DFT results

[r²SCAN+rVV10] Na₃Ge₂Br₇ (space group C2/m): calculated least direct gap = 2.34 eV
[r²SCAN] NaCrVF6 (space group P42nm): calculated least direct gap = 0.82 eV
[HSE06] K2Se (space group P42/mnm): calculated least direct gap = 2.30 eV
[HSE06] BaSrHf₂O₆ (space group Imm2): calculated least direct gap = 5.56 eV, density = 7.96 g/cm³
[r²SCAN+rVV10] La₂NCl₃ (space group P4₂/mcm): calculated least direct gap = 2.98 eV
[HSE06] NaSr₂OsO₆ (space group P2₁/c): calculated least direct gap = 1.20 eV
[HSE06] Lu2NiCoO6 (space group P21/c): calculated least direct gap = 2.49 eV, density = 9.06 g/cm³
[HSE06] Li2BaSiO4 (space group I-42m): calculated least direct gap = 6.47 eV